Computed values

LDA on r2SCAN+rVV10 geometries run on a free-standing (100) film of 6 cation layers cut from polar orthorhombic (Pca21) ZrO2, polar axis c, 1×2 cell, bare, doped with 1 Nb for Zr and 1 N for O per 51 Å² cell, dopants in the second cation layer (remark: the same calculation in r2SCAN+rVV10 missed its lab check; the doped film is only metastable with the dopants in the middle) finished: segregation energy relative to the film centre, negative if favourable = -0.156 eV per Nb
one-shot HSE06 on r2SCAN+rVV10 orbitals and geometries run on a free-standing (001) film of 6 cation layers cut from monoclinic (P21/c) HfO2, 2×1 cell, bare, doped with 1 Nb for Hf and 1 N for O per 53 Å² cell, dopants in the second cation layer (remark: the same calculation in r2SCAN+rVV10 missed its lab check) finished: segregation energy relative to the film centre, negative if favourable = -0.113 eV per Nb